- B2 TiCo in Pm-3m, Pd substituting for Ti, 1 in 16: MS-PBEl (remark: doubtful: it includes the strain energy of another functional's geometry) substitution energy 0.54 eV
- SrHN in Pnma: DFT-HSE06 (remark: doubtful: it relaxed to a cell whose proportions differ from the given one's by over 8%) theoretical minimum direct energy gap 2.687 eV
- NbTeBr₃ in P2/c, substitutional Se impurity at the Te site, 1 in 8: r2SCAN+D3(BJ) unit-cell parameter a 6.665 angstrom, b-axis lattice constant 7.154 angstrom, cell parameter along the c axis 12.61 angstrom, average nearest-neighbor distance at the 3-coordinate dopant site 2.592 angstrom, lattice volume change on a per-atom basis -0.598 %
- CdMg₂TeO₆ in R3, neutral Te vacancy, 40-atom cell: CAM-B3LYP (remark: doubtful) theoretical largest energy gap near the Fermi level 5.411 eV
- ZrScPSe in R3m: r2SCAN+rVV10 heat of formation -1.68 eV atom⁻¹
- Ga₃InTe₂Se₂ in R3m, neutral Se vacancy (site 1 of 2), 32-atom cell: HSE12 theoretical largest energy gap near the Fermi level 1.308 eV, theoretical occupied-unoccupied gap 1.308 eV
- Cu₃Sr in P6₃/mmc: PET-MAD-S 1.6 (machine-learned potential) C44 14.53 GPa, Poisson's ratio (Hill) 0.296, longitudinal acoustic velocity (polycrystalline average) 4.066 km s⁻¹, S-wave velocity of the polycrystalline material 2.188 km s⁻¹, elastic Debye temperature θD 269.4 K
- YTaN2 in R-3m: WC DOS within ~0.4 eV of EF 0.334 states/eV per atom
- Ru₄Ba₄AsP₃ in I4mm: PET-OMat-S (machine-learned potential) maximum zone-centre vibrational frequency of the computational cell 365.5 1/cm, ΔH_mix relative to BaRuP (P4/nmm) and BaRuAs (P4/nmm) 2.817 meV atom⁻¹
- Al₇Ag₂La₂Sr in C2/m, neutral La-on-Ag antisite, 36-atom cell, from the pure elements: vdW-DF2 (remark: doubtful: it includes the strain energy of another functional's geometry) defect formation enthalpy ΔHf 2.30 eV
- MnNaRb₂H₆ (11-20) in P-3m1, 8.9 Å film: TASK total magnetic moment per atom 0.40 μB per atom
- Ga₄Co₃Fe in P4/mmm: DFT-HSE06 (remark: doubtful) C44 78.00 GPa, Poisson's ratio (Hill) 0.257